We ran r2SCAN+rVV10 on CdHfO3·H2O in Amm2 and found that its density is 6.75 g/cm³ and its cohesive energy is 5.12 eV/atom.
When NaBaTeF in P4/nmm is calculated with DFT-r2SCAN, the calculated least direct gap is 3.22 eV and the calculated band gap with spin-orbit coupling is 2.96 eV.
We ran DFT-HSE06 on LiLa4AlO8 in Cmmm and found that its calculated least direct gap is 3.89 eV and its calculated band gap with spin-orbit coupling is 3.70 eV.
We ran r2SCAN+rVV10 on the (101) surface of Cd2GeTe4 in P-42m and found that its surface energy is 0.5 J/m2.